DFT (PBEsol) gives ZnCsP (space group P-6m2, No. 187) (uniaxial strain ∥ [1-100]: -0.8%) an atomic volume of 27.2 Å^3/atom.

r2SCAN meta-GGA gives InKS2 (space group Pna2_1, No. 33) ((100) plane strained biaxially by +2%, remaining dimensions unchanged) an energy relative to the unstrained structure of 5.145 meV atom⁻¹ and a mean biaxial stress (tension positive) of 1.450 GPa.

rev-vdW-DF2 predicts that Pt4TaS6Se4 (space group P3m1, No. 156) has a heat of formation of -0.52 eV per atom.

MACE-MPA-0 (machine-learned potential) predicts that SnGa4Sb2Te (space group Fmm2, No. 42) has an atomic volume of 30.2 Å^3/atom.